- neutral Na atom interacting with a neutral Co atom in vacuum, state: lowest found, energy reference: free atoms: scalar-relativistic MP2 (remark: not checked against measurements) pair interaction energy at an interatomic distance of 1.8 Å 0.986 eV, pair interaction energy at an interatomic distance of 2 Å -0.132 eV, pair interaction energy at an interatomic distance of 2.2 Å -0.701 eV